- gas-phase reaction Se(OMe)2 → SeH(OMe) + HCHO: ωB97M-V//PBE0-D3(BJ) (remark: not checked against measurements) single-step enthalpy barrier at 298 K 203.8 kJ/mol, single-step Gibbs free energy barrier at 298 K and 1 bar 206 kJ/mol, single-step Gibbs free energy barrier at 500 K and 1 bar 207 kJ/mol, single-step Gibbs free energy barrier at 700 K and 1 bar 207 kJ/mol
- bare bixbyite In2O3(111), ligand transfer O* + SF4 → O-SF3* + F*, which hands F to a top In atom (originally bonded to 5 O), 1.78 nm² cell: HSE06-D3(BJ)//r2SCAN+rVV10 (remark: not checked against measurements; a lower path may exist; the ligand ends on another atom) intrinsic activation energy (relative to the adsorbed reactant) 0.17 eV, relative energy of the transition state, with the separated reactants as zero -0.66 eV, overall energy barrier (largest energy rise from any state to any later state) 0.17 eV
- V_O–2H complex near the interface of a-HfO2 on a-In2O3, 2.0 Å from interface 1 on the amorphous HfO2 side: HSE06 hybrid DFT (remark: one site in one model) net spin magnetic moment in charge state +2 0.00 μB
- Zr(NEt2)4 adsorbed on α-cristobalite SiO2(101) with 4.9 single silanols per nm², molecular adsorption, coverage 0.61 nm⁻²: r2SCAN+rVV10 (remark: at best metastable, as a reacted form is lower in r2SCAN+rVV10) shortest H-bond distance r(H···N), surface O-H donor 1.77 Å, largest change in zirconium-nitrogen bond length on adsorption 0.039 Å, largest change in carbon-nitrogen bond length on adsorption 0.020 Å, largest change in carbon-hydrogen bond length on adsorption -0.010 Å
- clean surface of amorphous HfO2, etch step (*F)3(*O)2(*OH)HfF → the surface without it + HfF4(g) (HfF4 leaving; once the site has reacted with 4 HF), A = 1.19 nm² per surface cell: rev-vdW-DF2//r2SCAN+rVV10 (remark: not checked against measurements; one patch of a glass that a learned potential made; the products lie above the transition state; the saddle covers only part of the step) barrier height 1.72 eV, effective barrier including desorption, defined as the largest rise from any state to a later state 3.21 eV
- LaRe2Si2 (space group Imma), relaxed using the r2SCAN functional, a the shortest axis and c the longest: LAK average Fermi velocity 4.28 ×10⁵ m/s
- HI adsorbed on Ru(0001) precovered with 5.9 I per nm², 1.02 nm² cell: rev-vdW-DF2 shortest adsorbate-to-substrate I–Ru bond distance 2.75 Å, I–H bond length in the adsorbate 1.70 Å
- a-InGaZnO4 at a low density of 5.53 g/cm³, O atom (bonded to 2 In and 2 Ga; 3.02 Å from the defect) at an O vacancy (charge 0; the missing O was bonded to 1 In and 2 Ga; nearest metals Ga at 1.5 Å, In at 1.7 Å, Ga at 2.5 Å, Zn at 3.3 Å and In at 3.4 Å): r2SCAN meta-GGA (remark: such values missed their lab check; a learned potential made the glass) C_Q(¹⁷O) -1.49 MHz, asymmetry ηQ of the quadrupole coupling tensor 0.80
- monoanion [VO2(C2H4NO2)(OH)]⁻ in water solution, distorted trigonal bipyramidal, singlet, ligand bound by 1 amine N and 1 carboxyl O; ligand, in any protonation state: glycinate: B3LYP-D4/C-PCM with no outer waters length of the O–H bond to the most positive H atom 0.970 Å, zero-point vibrational energy 237.0 kJ/mol, coordination number of vanadium 5
- amorphous indium zinc oxide with an atomic In:Zn ratio of 1:1, O atom (neighbours Zn at 2.01 Å (which has 4 O), In at 2.07 Å (4 O), In at 2.20 Å (6 O); 2.69 Å from the defect) at an O vacancy (charge +2; the missing O was bonded to 2 In and 2 Zn; nearest metals Zn at 2.1 Å, In at 2.3 Å, In at 2.5 Å, Zn at 3.0 Å and Zn at 3.1 Å): r2SCAN with half a core hole (remark: such values missed their lab check; a learned potential made the glass) oxygen K-edge absorption threshold shift ΔE relative to the same atom in the absence of the defect -0.35 eV, defect-induced shift of the same atom's O K-edge absorption centroid -0.61 eV
- 1L-WSe2, recoil ejection of Se from the surface, kick 25° from the outward normal at a random open azimuth to the Se atom, which has 3 Se-W bonds to the surface and is outermost, 1.51 nm² cell at 0 K, one trajectory after a recoil of 6.472 eV: r2SCAN molecular dynamics normal component of the Se kinetic energy after 14.73 fs 4.12 eV, normal component of the Se kinetic energy after 34.99 fs 2.15 eV, normal component of the Se kinetic energy after 59.7 fs 0.94 eV, normal component of the Se kinetic energy after 100.56 fs 0.57 eV, normal component of the Se kinetic energy after 142.56 fs 0.48 eV, normal component of the Se kinetic energy after 190.56 fs 0.42 eV
- C (space group Fd-3m), N on C's site: r2SCAN meta-GGA number of unpaired spins in charge state +1 0.0, number of unpaired spins in charge state 0 1, number of unpaired spins in charge state -1 0.0, local magnetic moment on the N atom in charge state 0, within its PAW sphere 0.17 μB
- interstitial O in amorphous In-Ga-Zn-O with an In:Ga:Zn atomic ratio of 5:1:3: DD-PBE0 (remark: a learned potential made the glass; not checked against measurements, and a related check on crystals missed) standard deviation of the (0/-2) charge transition level over sites 0.13 eV, standard deviation over sites of the (0/-2) transition level above the valence band maximum 0.15 eV
- an isolated pair of neutral O and Nb atoms, lowest electronic state found, relative to the separate atoms: scalar-relativistic PBE0 (remark: not checked against measurements) interaction energy at a separation of 0.15 Å 10766.9 eV, interaction energy at a separation of 0.2 Å 6333.6 eV, interaction energy at a separation of 0.25 Å 4000.1 eV, interaction energy at a separation of 0.3 Å 2620.8 eV, interaction energy at a separation of 0.35 Å 1780.1 eV, interaction energy at a separation of 0.4 Å 1252.3 eV
- gaseous Rh(OH)2⁻, triplet, anion of: dihydroxorhodium: r2SCAN-D4//ωB97X-D3(BJ) (remark: the singlet is spin-contaminated, so the true gap is probably about twice this) singlet–triplet electronic energy gap (ES − ET) 0.38 eV
- isolated neutral Zn–Bi atom pair, lowest state identified, atoms colliding head-on, vs. initial relative kinetic energy: scalar-relativistic MP2 (remark: not checked against measurements; lacks spin-orbit coupling, which matters here) minimum approach distance at an energy of 1 eV 2.203 Å, minimum approach distance at an energy of 3 eV 1.949 Å, minimum approach distance at an energy of 10 eV 1.683 Å, minimum approach distance at an energy of 30 eV 1.431 Å, minimum approach distance at an energy of 100 eV 1.160 Å
- RhO(EtCp) adsorbed on Rh(111): r2SCAN+rVV10//rev-vdW-DF2 (remark: the same calculation in rev-vdW-DF2 missed its lab check; the slab's lower magnetic state isn't used) ΔE_form (ref. Rh(s), CH4(g), H2O(g), H2(g)) 7.06 eV
- dissociative electron capture by gaseous CH2(SiCl3)2 to give SiCl3CHSiCl3 + H⁻, parent molecule: bis(trichlorosilyl)methane: r2SCAN-D4//ωB97X-D3(BJ) (remark: not checked against measurements) thermodynamic threshold (T = 0 K) 3.37 eV
- TaI5 adspecies on the Al termination of Al3Ta(110): rev-vdW-DF2 (remark: some starts fell apart, so it may be short-lived) shortest adsorbate-to-substrate Ta–Al bond distance 2.86 Å, shortest tantalum-tantalum bond from adsorbate to surface 3.62 Å, shortest adsorbate-to-substrate I–Al bond distance 2.65 Å, length of the longest Ta-I bond within the adsorbed species 2.98 Å
- wurtzite GaN (space group P63mc), Fe on Ga's site, in its lowest form at each charge: HSE06 hybrid DFT (remark: not checked against measurements) lowest diagonal component of the elastic dipole tensor in its principal axes, for charge state -1 and a Fermi level at the valence band edge (positive if it swells the crystal) 2.6 eV, middle eigenvalue of the elastic dipole tensor, charge state -1, EF at the valence band maximum (positive for lattice expansion) 3.6 eV, largest elastic dipole eigenvalue at charge -1, Fermi energy at the valence-band maximum (positive if the lattice expands) 5.2 eV
- an isolated pair of neutral Br and Pb atoms, lowest electronic state found, spin-unrestricted: scalar-relativistic r2SCAN excess of α over β electrons at an interatomic distance of 1.4 Å 1, excess of α over β electrons at an interatomic distance of 1.5 Å 1, excess of α over β electrons at an interatomic distance of 1.6 Å 1, excess of α over β electrons at an interatomic distance of 1.8 Å 1, excess of α over β electrons at an interatomic distance of 2 Å 1, excess of α over β electrons at an interatomic distance of 2.2 Å 1
- the gas-phase abstraction RhCl(CO)2 + SiH3 → Rh(CO)2 + SiH3Cl: PBE0-D3(BJ)//ωB97X-D3(BJ) (remark: the same calculation in ωB97M-V missed its lab check on transition metals' reaction enthalpies) enthalpy change of the reaction at 298 K -83.9 kJ/mol
- CO2 on Al/Ni-terminated NiAl(110): optB88-vdW//rev-vdW-DF2 (remark: the same calculation in rev-vdW-DF2 missed its lab check) adsorption energy E_ads (negative = bound) -0.74 eV, formation energy E_f with respect to gaseous H2O, CH4 and H2 1.13 eV
- aqueous ligand substitution [TeO(OH)5]⁻ + HF → [TeOF(OH)4]⁻ + H2O: ωB97M-V/C-PCM//B3LYP-D4 with no outer waters (remark: not checked against measurements, and ωB97M-V/SMD's mean absolute error on binding constants is 8.1 log units) log K value for the reaction at 25 °C 7.4